First-principles data

InGaSeTe in R3m, 2D sheet, N = 2 layers by r²SCAN+rVV10 => calculated band gap E_g 0.62 eV
Zr₄S₄TeSe₃, 2D sheet by HSE06 hybrid DFT => calculated band gap E_g 1.03 eV